First-principles data

formula & case & theory & remark & relative Gibbs energy of TS2 (hydrogen transfer, 25 °C, separated reactants as zero) [kJ/mol] \\
\hline
Nb–N bond-breaking step in wet etching of surface-oxidized niobium nitride by aqueous H2O2 (NbO(OH)2-NHNbO(OH)2 cluster, no O–O scission) & pathway with the entering group first bound to the metal, at 1 M etchant with 3 more explicit waters & ωB97M-V/SMD//B3LYP-D4 & this method missed its lab check; in ωB97M-V/SMD it lies below a neighboring minimum, so is no barrier from that side; includes the metal's uptake of water; the metal may hold too few waters; forms with a further bridge, which can be much lower, were left out & -42.9 \\